DFT results

With HSE06 on r2SCAN geometries, we obtain for R3m InGaZnO4 with 25% of the Zn atoms replaced by Pb (3.1×10²¹ cm⁻³) (crystalline, separate Ga and Zn layers, periodic dopants (q = 0, site sym. m), undoped r2SCAN cell, w/o SOC) (remark: not checked against measurements; the host is distorted throughout the cell) a dopant-induced energy shift of the lowest-lying state split from the valence-band edge of -0.405 eV, a SW of the lowest VBM sublevel of 11 %, a dopant-induced energy shift of the second-lowest-lying state split from the valence-band edge of -0.262 eV and a spectral weight of the second-lowest VBM-derived level of 67 %.
With r2SCAN, we obtain for Ge:Zn (Fd-3m, [Zn] = 6.8×10²⁰ cm⁻³, 1.56% of Ge sites) (neutral dopants arranged periodically, fixed undoped r2SCAN cell, without spin-orbit interaction, Ec evaluated at L) (remark: not checked against measurements) a dopant-induced energy shift of the lowest-lying state split from the valence-band edge of -0.803 eV, a SW of the lowest VBM sublevel of 8 %, a dopant-induced energy shift of the second-lowest-lying state split from the valence-band edge of 0.197 eV and a spectral weight of the second-lowest VBM-derived level of 90 %.
Calculations on hexagonal ZnO (P63mc) in which Mn substitutes for 1.39% of the Zn (dopant concentration 5.9×10²⁰ cm⁻³) (periodic dopants in charge state q = 0, undoped lattice parameters from r2SCAN, w/o SOC) with LAK on r2SCAN geometries (remark: not checked against measurements) yield an energy shift on doping of the lowest component of the split valence band maximum in the majority-spin channel of -0.036 eV, a share of the majority-spin VBM spectral weight carried by the lowest split level of 86 %, a doping-induced valence-band-edge shift ΔEv for the second-lowest split component (majority spin) of 0.821 eV and a spectral weight of the second-lowest VBM-derived level (majority spin) of 9 %.
Calculations on C-doped 2H-WS2 (P63/mmc) with 2.08% of S sites substituted (7.7×10²⁰ cm⁻³) (layered bulk, periodic dopants (q = 0), undoped r2SCAN+rVV10 cell, w/o SOC) with r2SCAN on r2SCAN+rVV10 geometries (remark: not checked against measurements; the valence band edge is ill-defined) yield a dopant-induced energy shift of the lowest-lying state split from the valence-band edge of -0.274 eV, a SW of the lowest VBM sublevel of 60 %, a dopant-induced energy shift of the second-lowest-lying state split from the valence-band edge of 0.477 eV and a spectral weight of the second-lowest VBM-derived level of 35 %.
With TASK on r2SCAN geometries, we obtain for 3C-SiC (F-43m) with Mg on 1.56% of the Si sites (7.6×10²⁰ cm⁻³) (periodic array of neutral dopants, at the undoped r2SCAN lattice, no spin-orbit coupling) (remark: not checked against measurements; the valence band edge is ill-defined) an energy shift on doping of the lowest component of the split valence band maximum in the majority-spin channel of -0.245 eV, a share of the majority-spin VBM spectral weight carried by the lowest split level of 24 %, a doping-induced valence-band-edge shift ΔEv for the second-lowest split component (majority spin) of 0.070 eV and a spectral weight of the second-lowest VBM-derived level (majority spin) of 75 %.
Calculations on GaN (P63mc) at a doping level of 2.7×10²¹ cm⁻³ (6.25% substitution of Ga by In) (periodic dopants in charge state q = 0, undoped lattice parameters from r2SCAN, w/o SOC) with r2SCAN (remark: not checked against measurements) yield a dopant-induced energy shift of the lowest-lying state split from the valence-band edge of -0.412 eV, a SW of the lowest VBM sublevel of 7 %, a dopant-induced energy shift of the second-lowest-lying state split from the valence-band edge of 0.071 eV and a spectral weight of the second-lowest VBM-derived level of 90 %.
Calculations on cubic SrTiO3 (Pm-3m) with Sb on 12.5% of the Ti sites (2.1×10²¹ cm⁻³) (periodic array of neutral dopants, at the undoped r2SCAN lattice, no spin-orbit coupling) with r2SCAN (remark: not checked against measurements; forms that distort the whole host were lower) yield a dopant-induced energy shift of the lowest-lying state split from the valence-band edge of -0.365 eV, a SW of the lowest VBM sublevel of 32 %, a dopant-induced energy shift of the second-lowest-lying state split from the valence-band edge of -0.123 eV and a spectral weight of the second-lowest VBM-derived level of 67 %.
Calculations on Si:Zn (Fd-3m, [Zn] = 3.9×10²⁰ cm⁻³, 0.781% of Si sites) (periodic dopants in charge state q = 0, undoped lattice parameters from r2SCAN, w/o SOC) with r2SCAN (remark: not checked against measurements; its carriers are neither clearly free nor bound; the valence band edge is ill-defined) yield a dopant-induced energy shift of the lowest-lying state split from the valence-band edge of -0.274 eV, a SW of the lowest VBM sublevel of 34 %, a dopant-induced energy shift of the second-lowest-lying state split from the valence-band edge of 0.240 eV and a spectral weight of the second-lowest VBM-derived level of 65 %.
With LAK on r2SCAN geometries, we obtain for substitutionally F-doped Zn2SnO4 (P4122) (3.12% of O sites, 1.5×10²¹ cm⁻³) (supercell with periodic neutral dopants, first shell 3 Zn and 1 Sn, lattice vectors of the undoped host (r2SCAN), local symmetry 1, scalar-relativistic (no SOC)) (remark: not checked against measurements; another form is close in energy, and other methods may prefer it) a dopant-induced energy shift of the lowest-lying state split from the valence-band edge of -0.212 eV, a SW of the lowest VBM sublevel of 8 %, a dopant-induced energy shift of the second-lowest-lying state split from the valence-band edge of -0.032 eV, a spectral weight of the second-lowest VBM-derived level of 40 %, a third-lowest valence band edge sublevel shift on doping of 0.023 eV and a spectral weight of the third-lowest component of the split valence band edge of 37 %.
Calculations on MgZnO2(Pmc21):Ge_Mg 12.5%, 2.6×10²¹ cm⁻³ (ordered alloy supercell, periodic charge-neutral doping, pristine r2SCAN lattice constants, SOC not included) with r2SCAN (remark: not checked against measurements; the host is distorted throughout the cell; the valence band edge is ill-defined) yield a dopant-induced energy shift of the lowest-lying state split from the valence-band edge of -0.268 eV, a SW of the lowest VBM sublevel of 46 %, a dopant-induced energy shift of the second-lowest-lying state split from the valence-band edge of 0.179 eV and a spectral weight of the second-lowest VBM-derived level of 34 %.
Calculations on AlAs (F-43m) with Si on 1.56% of the As sites (3.4×10²⁰ cm⁻³) (periodic array of neutral dopants, at the undoped r2SCAN lattice, no spin-orbit coupling) with r2SCAN (remark: not checked against measurements; its carriers are neither clearly free nor bound; the valence band edge is ill-defined) yield a dopant-induced energy shift of the lowest-lying state split from the valence-band edge of -0.202 eV, a SW of the lowest VBM sublevel of 25 %, a dopant-induced energy shift of the second-lowest-lying state split from the valence-band edge of 0.123 eV and a spectral weight of the second-lowest VBM-derived level of 75 %.
Calculations on AlP (space group F-43m) doped with 3.8×10²⁰ cm⁻³ Zn occupying 1.56% of the Al sublattice (periodic dopants in charge state q = 0, undoped lattice parameters from r2SCAN, w/o SOC) with r2SCAN (remark: not checked against measurements) yield a dopant-induced energy shift of the lowest-lying state split from the valence-band edge of -0.228 eV, a SW of the lowest VBM sublevel of 17 %, a dopant-induced energy shift of the second-lowest-lying state split from the valence-band edge of 0.094 eV and a spectral weight of the second-lowest VBM-derived level of 82 %.
With TASK on r2SCAN geometries, we obtain for Cd-doped cubic BN (F-43m) with 3.12% of the B sites substituted (2.7×10²¹ cm⁻³) (periodic dopants in charge state q = 0, undoped lattice parameters from r2SCAN, w/o SOC) (remark: not checked against measurements; the valence band edge is ill-defined) an energy shift on doping of the lowest component of the split valence band maximum in the majority-spin channel of -0.555 eV, a share of the majority-spin VBM spectral weight carried by the lowest split level of 53 %, a doping-induced valence-band-edge shift ΔEv for the second-lowest split component (majority spin) of 0.571 eV and a spectral weight of the second-lowest VBM-derived level (majority spin) of 40 %.
Calculations on zinc-blende SiC (3C, F-43m) with 3.12% Pb substitution on the Si sublattice (1.5×10²¹ dopants/cm³) (neutral dopants in a periodic supercell, undoped r2SCAN lattice parameters, without SOC) with HSE06 on r2SCAN geometries (remark: not checked against measurements) yield a dopant-induced energy shift of the lowest-lying state split from the valence-band edge of -0.652 eV, a SW of the lowest VBM sublevel of 10 %, a dopant-induced energy shift of the second-lowest-lying state split from the valence-band edge of 0.055 eV and a spectral weight of the second-lowest VBM-derived level of 86 %.
With r2SCAN on r2SCAN+rVV10 geometries, we obtain for 2H-MoS2 (P63/mmc) with Zr on 12.5% of the Mo sites (2.3×10²¹ cm⁻³) (bulk layered crystal, periodic array of neutral dopants, at the undoped r2SCAN+rVV10 lattice, no spin-orbit coupling) (remark: not checked against measurements) a dopant-induced energy shift of the lowest-lying state split from the valence-band edge of -0.682 eV, a SW of the lowest VBM sublevel of 14 %, a dopant-induced energy shift of the second-lowest-lying state split from the valence-band edge of 0.322 eV and a spectral weight of the second-lowest VBM-derived level of 82 %.
Calculations on BP (space group F-43m) doped with 6.7×10²⁰ cm⁻³ Ge occupying 1.56% of the P sublattice (periodic dopants in charge state q = 0, undoped lattice parameters from r2SCAN, w/o SOC) with r2SCAN (remark: not checked against measurements) yield a dopant-induced energy shift of the lowest-lying state split from the valence-band edge of -0.668 eV, a SW of the lowest VBM sublevel of 9 %, a dopant-induced energy shift of the second-lowest-lying state split from the valence-band edge of 0.132 eV and a spectral weight of the second-lowest VBM-derived level of 90 %.
Calculations on ZnSe:Sb (F-43m, [Sb] = 1.4×10²¹ cm⁻³, 6.25% of the Se sublattice) (periodic dopants in charge state q = 0, undoped lattice parameters from r2SCAN, w/o SOC) with r2SCAN (remark: not checked against measurements; its carriers are neither clearly free nor bound; the valence band edge is ill-defined) yield a dopant-induced energy shift of the lowest-lying state split from the valence-band edge of -0.364 eV, a SW of the lowest VBM sublevel of 37 %, a dopant-induced energy shift of the second-lowest-lying state split from the valence-band edge of 0.520 eV and a spectral weight of the second-lowest VBM-derived level of 60 %.
With LAK on r2SCAN geometries, we obtain for heavily Ga-doped Si3Ge (P-4m2) with 0.694% substitution on the Si sublattice (2.5×10²⁰ cm⁻³) (ordered-alloy crystal, periodically repeated neutral dopant, C2v site next to 2 Si and 2 Ge, fixed undoped r2SCAN cell, no spin–orbit coupling) (remark: not checked against measurements; another form is close in energy, and other methods may prefer it) a dopant-induced energy shift of the lowest-lying state split from the valence-band edge of -0.250 eV, a SW of the lowest VBM sublevel of 8 %, a dopant-induced energy shift of the second-lowest-lying state split from the valence-band edge of 0.069 eV and a spectral weight of the second-lowest VBM-derived level of 90 %.
Calculations on AlP:Mg (F-43m, [Mg] = 1.5×10²¹ cm⁻³, 6.25% of the Al sublattice) (periodic dopants in charge state q = 0, undoped lattice parameters from r2SCAN, w/o SOC) with r2SCAN (remark: not checked against measurements) yield a dopant-induced energy shift of the lowest-lying state split from the valence-band edge of -0.514 eV, a SW of the lowest VBM sublevel of 9 %, a dopant-induced energy shift of the second-lowest-lying state split from the valence-band edge of 0.120 eV and a spectral weight of the second-lowest VBM-derived level of 90 %.
Calculations on Sb-doped cubic SrTiO3 (Pm-3m) with 6.25% of the Ti sites substituted (1.0×10²¹ cm⁻³) (periodic dopants in charge state q = 0, undoped lattice parameters from r2SCAN, w/o SOC) with r2SCAN (remark: not checked against measurements; forms that distort the whole host were lower) yield a dopant-induced energy shift of the lowest-lying state split from the valence-band edge of -0.189 eV, a SW of the lowest VBM sublevel of 17 %, a dopant-induced energy shift of the second-lowest-lying state split from the valence-band edge of -0.051 eV and a spectral weight of the second-lowest VBM-derived level of 82 %.
Calculations on InAs (space group F-43m) doped with 5.6×10²⁰ cm⁻³ Sn occupying 3.12% of the As sublattice (ordered doping with neutral centers, lattice parameters constrained to undoped r2SCAN+rVV10 values, excluding spin-orbit coupling) with HSE06 on r2SCAN geometries (remark: not checked against measurements) yield a dopant-induced energy shift of the lowest-lying state split from the valence-band edge of -0.478 eV, a SW of the lowest VBM sublevel of 18 %, a dopant-induced energy shift of the second-lowest-lying state split from the valence-band edge of 0.217 eV and a spectral weight of the second-lowest VBM-derived level of 80 %.
With r2SCAN, we obtain for GaN (P63mc) at a doping level of 1.2×10²¹ cm⁻³ (2.78% substitution of N by Bi) (periodic dopants in charge state q = 0, undoped lattice parameters from r2SCAN, w/o SOC) (remark: not checked against measurements) a dopant-induced energy shift of the lowest-lying state split from the valence-band edge of -0.146 eV, a SW of the lowest VBM sublevel of 79 %, a dopant-induced energy shift of the second-lowest-lying state split from the valence-band edge of 1.408 eV and a spectral weight of the second-lowest VBM-derived level of 13 %.
With TASK on r2SCAN geometries, we obtain for substitutionally Cl-doped Zn2SnO4 (P4122) (6.25% of O sites, 3.1×10²¹ cm⁻³) (periodic array of neutral dopants, site beside 3 Zn and 1 Sn, at the undoped r2SCAN lattice, no spin-orbit coupling) (remark: not checked against measurements) a dopant-induced energy shift of the lowest-lying state split from the valence-band edge of -0.316 eV, a SW of the lowest VBM sublevel of 8 %, a dopant-induced energy shift of the second-lowest-lying state split from the valence-band edge of -0.241 eV, a spectral weight of the second-lowest VBM-derived level of 12 %, a third-lowest valence band edge sublevel shift on doping of -0.170 eV and a spectral weight of the third-lowest component of the split valence band edge of 7 %.
Calculations on AlSb (F-43m) with O on 3.12% of the Sb sites (5.4×10²⁰ cm⁻³) (periodic array of neutral dopants, at the undoped r2SCAN+rVV10 lattice, site symmetry 3m, no spin-orbit coupling) with HSE06 on r2SCAN geometries (remark: not checked against measurements) yield an energy shift on doping of the lowest component of the split valence band maximum in the majority-spin channel of -0.101 eV, a share of the majority-spin VBM spectral weight carried by the lowest split level of 18 %, a doping-induced valence-band-edge shift ΔEv for the second-lowest split component (majority spin) of -0.043 eV, a spectral weight of the second-lowest VBM-derived level (majority spin) of 58 %, a change in energy on doping of the third-lowest level split from the valence band edge, majority spin of 0.130 eV and a share of spectral weight in the third-lowest sublevel of the split VBM, majority spin of 11 %.